Calculated properties

[r2SCAN with spin–orbit coupling] NaHgAlCl6 (space group C2): valence-band spin splitting Δ_v = 10 meV, conduction band spin-splitting energy = 0.00 meV, SOC-induced spin-splitting parameter α (conduction band) = 0.06 eV Å
[r2SCAN with spin–orbit coupling] Na5SrNbP4 (space group Cc): valence-band spin splitting Δ_v = 5 meV, conduction band spin-splitting energy = 0.00 meV
[r2SCAN with spin–orbit coupling] La3O3Se (space group R-3): valence-band spin splitting Δ_v = 0.00 meV, valence-band spin-splitting strength α_v = 0.00 eV Å, conduction band spin-splitting energy = 0.00 meV, SOC-induced spin-splitting parameter α (conduction band) = 0.00 eV Å
[r2SCAN with spin–orbit coupling] KP (potassium monophosphide) (space group P2_12_12_1): valence-band spin splitting Δ_v = 0.00 meV, conduction band spin-splitting energy = 0.00 meV
[r2SCAN with spin–orbit coupling] C6H8BaN6O8 (space group P-1): valence-band spin splitting Δ_v = 0.00 meV, valence-band spin-splitting strength α_v = 0.00 eV Å, conduction band spin-splitting energy = 0.00 meV, SOC-induced spin-splitting parameter α (conduction band) = 0.00 eV Å
[r2SCAN with spin–orbit coupling] Ba13Sn8Si6P22 (space group I-42m): valence-band spin splitting Δ_v = 0.00 meV, valence-band spin-splitting strength α_v = 0.07 eV Å, conduction band spin-splitting energy = 0.00 meV
[r2SCAN with spin–orbit coupling] CsK(ClO4)2 (space group R-3m): valence-band spin splitting Δ_v = 0.00 meV, valence-band spin-splitting strength α_v = 0.00 eV Å, conduction band spin-splitting energy = 0.00 meV, SOC-induced spin-splitting parameter α (conduction band) = 0.00 eV Å
[r2SCAN with spin–orbit coupling] SbTeAt (space group C2/m): valence-band spin splitting Δ_v = 0.00 meV, valence-band spin-splitting strength α_v = 0.00 eV Å, conduction band spin-splitting energy = 0.00 meV, SOC-induced spin-splitting parameter α (conduction band) = 0.00 eV Å
[r2SCAN with spin–orbit coupling] SnNb2O6 (tin niobate) (space group R3m): valence-band spin splitting Δ_v = 0.00 meV, conduction band spin-splitting energy = 26 meV
[r2SCAN with spin–orbit coupling] Sc2Zr8O19 (space group P-4m2): valence-band spin splitting Δ_v = 0.00 meV, conduction band spin-splitting energy = 0.00 meV
[r2SCAN with spin–orbit coupling] NaB3H8 (sodium octahydridotriborate) (space group Pmn2_1): valence-band spin splitting Δ_v = 0.00 meV, conduction band spin-splitting energy = 0.00 meV
[r2SCAN with spin–orbit coupling] Na3PbF7 (space group Cm): valence-band spin splitting Δ_v = 0.00 meV, conduction band spin-splitting energy = 0.00 meV
[r2SCAN with spin–orbit coupling] Rb2CaH4 (space group I4/mmm): valence-band spin splitting Δ_v = 0.00 meV, valence-band spin-splitting strength α_v = 0.00 eV Å, conduction band spin-splitting energy = 0.00 meV, SOC-induced spin-splitting parameter α (conduction band) = 0.00 eV Å
[r2SCAN with spin–orbit coupling] scheelite-type lutetium(III) phosphate: valence-band spin splitting Δ_v = 0.00 meV, valence-band spin-splitting strength α_v = 0.00 eV Å, conduction band spin-splitting energy = 0.00 meV, SOC-induced spin-splitting parameter α (conduction band) = 0.00 eV Å
[r2SCAN with spin–orbit coupling] Ca3Pb(CO3)4 (space group R32): valence-band spin splitting Δ_v = 0.00 meV, conduction band spin-splitting energy = 82 meV, SOC-induced spin-splitting parameter α (conduction band) = 0.21 eV Å
[r2SCAN with spin–orbit coupling] Be2ICl3 (space group Cm): valence-band spin splitting Δ_v = 22 meV, valence-band spin-splitting strength α_v = 0.17 eV Å, conduction band spin-splitting energy = 0.00 meV
[r2SCAN with spin–orbit coupling] BaYAgTe2S (space group Cmcm): valence-band spin splitting Δ_v = 0.00 meV, valence-band spin-splitting strength α_v = 0.00 eV Å, conduction band spin-splitting energy = 0.00 meV, SOC-induced spin-splitting parameter α (conduction band) = 0.00 eV Å
[r2SCAN with spin–orbit coupling] Ba4P3 (space group Pbam): valence-band spin splitting Δ_v = 0.00 meV, valence-band spin-splitting strength α_v = 0.00 eV Å, conduction band spin-splitting energy = 0.00 meV, SOC-induced spin-splitting parameter α (conduction band) = 0.00 eV Å
[r2SCAN with spin–orbit coupling] Rb2AgMg2F7 (space group I4/mmm): valence-band spin splitting Δ_v = 0.00 meV, valence-band spin-splitting strength α_v = 0.00 eV Å, conduction band spin-splitting energy = 0.00 meV, SOC-induced spin-splitting parameter α (conduction band) = 0.00 eV Å
[r2SCAN with spin–orbit coupling] Na4BaSi2Se6 (space group C2): valence-band spin splitting Δ_v = 11 meV, valence-band spin-splitting strength α_v = 0.07 eV Å, conduction band spin-splitting energy = 4 meV
[r2SCAN with spin–orbit coupling] sillenite-type Bi12GeO20: valence-band spin splitting Δ_v = 2 meV, conduction band spin-splitting energy = 180 meV
[r2SCAN with spin–orbit coupling] PbCd6O8 (space group Fm-3m): valence-band spin splitting Δ_v = 0.00 meV, valence-band spin-splitting strength α_v = 0.00 eV Å, conduction band spin-splitting energy = 0.00 meV, SOC-induced spin-splitting parameter α (conduction band) = 0.00 eV Å
[r2SCAN with spin–orbit coupling] ordered Ge0.25Si0.75O2 (space group P3_221): valence-band spin splitting Δ_v = 0.00 meV, conduction band spin-splitting energy = 0.00 meV
[r2SCAN with spin–orbit coupling] C4H4N2S2 (space group P2_1/c): valence-band spin splitting Δ_v = 0.00 meV, valence-band spin-splitting strength α_v = 0.00 eV Å, conduction band spin-splitting energy = 0.00 meV, SOC-induced spin-splitting parameter α (conduction band) = 0.00 eV Å
[r2SCAN with spin–orbit coupling] BaB2S4 (space group Cccm): valence-band spin splitting Δ_v = 0.00 meV, valence-band spin-splitting strength α_v = 0.00 eV Å, conduction band spin-splitting energy = 0.00 meV, SOC-induced spin-splitting parameter α (conduction band) = 0.00 eV Å
[r2SCAN with spin–orbit coupling] Na3AgSn2O6 (space group C2/m): valence-band spin splitting Δ_v = 0.00 meV, valence-band spin-splitting strength α_v = 0.00 eV Å, conduction band spin-splitting energy = 0.00 meV, SOC-induced spin-splitting parameter α (conduction band) = 0.00 eV Å
[r2SCAN with spin–orbit coupling] K4Zr5O12 (space group P-3m1): valence-band spin splitting Δ_v = 0.00 meV, valence-band spin-splitting strength α_v = 0.00 eV Å, conduction band spin-splitting energy = 0.00 meV, SOC-induced spin-splitting parameter α (conduction band) = 0.00 eV Å
[r2SCAN with spin–orbit coupling] C14H12N2O3 (space group P-1): valence-band spin splitting Δ_v = 0.00 meV, valence-band spin-splitting strength α_v = 0.00 eV Å, conduction band spin-splitting energy = 0.00 meV, SOC-induced spin-splitting parameter α (conduction band) = 0.00 eV Å
[r2SCAN with spin–orbit coupling] C33H24N4 (space group P1): valence-band spin splitting Δ_v = 0.00 meV, conduction band spin-splitting energy = 0.00 meV
[r2SCAN with spin–orbit coupling] C9H10N4O4 (space group P-1): valence-band spin splitting Δ_v = 0.00 meV, valence-band spin-splitting strength α_v = 0.00 eV Å, conduction band spin-splitting energy = 0.00 meV, SOC-induced spin-splitting parameter α (conduction band) = 0.00 eV Å
[r2SCAN with spin–orbit coupling] Cs2Sr2(CO3)3 (space group I2_13): valence-band spin splitting Δ_v = 0.00 meV, conduction band spin-splitting energy = 3 meV
[r2SCAN with spin–orbit coupling] CdHfCl6 (space group P-31c): valence-band spin splitting Δ_v = 0.00 meV, valence-band spin-splitting strength α_v = 0.00 eV Å, conduction band spin-splitting energy = 0.00 meV, SOC-induced spin-splitting parameter α (conduction band) = 0.00 eV Å